| formula | space group | case | method | DOS within ~0.4 eV of E_F [states/eV per atom] |
|---|---|---|---|---|
| SbZr | Cmcm | neutral H in an interstitial position, 36-atom cell | r2SCAN+D3(BJ)-ATM | 0.515 |
| Al4CoNi4Ti | P1 | - | DFT (r2SCAN) | 0.534 |
| C4GaTi8 | I4/m | neutral O in an interstitial position, 26-atom cell | hybrid DFT (HSE06) | 0.361 |
| Ge2PdYZn | I-4m2 | Cu on the Pd site, 1 in 5 | DFT (r2SCAN) | 0.202 |
| Cu6InO8 | Fm-3m | Pb on the In site, 1 in 4 | hybrid DFT (HSE06) | 0.320 |
| MgPd7As2Te2 | I4/mmm | - | hybrid DFT (HSE06) | 0.320 |
| AgAu2Sn | P4/mmm | neutral antisite Au on the Ag sublattice, 32-atom cell | TM | 0.299 |
| AsSe3Y4 | I4/mmm | Bi on the Y site (next to 2 As and 4 Se), 1 in 16 | hybrid DFT (HSE06) | 0.323 |
| ordered Ta1.6Nb0.4C | P-1 | neutral Ta-site vacancy (site 2 of 4), 30-atom cell | rev-vdW-DF2 | 0.449 |
| tistarite (O3Ti2) | - | In on the Ti site, 1 in 16 | DFT (r2SCAN) | 0.488 |
| BaCu2Ni | R3m | - | DFT (r2SCAN) | 0.565 |
| NiAs-type AlAs | - | N on the As site, 1 in 24 | HSEsol | 0.154 |